First-principles data

GGA-PBEsol gives a pseudomorphic double layer of ruthenium on the (111) surface of rhodium (remark: the added element's arrangement is assumed) an Ed − EF (outermost-layer Ru atoms) of -1.55 eV.
r2SCAN+rVV10 gives a pseudomorphic double layer of ruthenium on the (111) surface of iridium (remark: the added element's arrangement is assumed) an Ed − EF (outermost-layer Ru atoms) of -1.55 eV.
r2SCAN+rVV10 predicts that Ta(110) with one in four surface atoms substituted by Ru (remark: the added element's arrangement is assumed) has an Ed − EF (outermost-layer Ru atoms) of -1.13 eV and an Ed − EF (outermost-layer Ta atoms) of 1.08 eV.
GGA-PBEsol predicts that Ru(0001) with one in four surface atoms substituted by Sb (remark: the added element's arrangement is assumed) has an Ed − EF (outermost-layer Ru atoms) of -1.45 eV.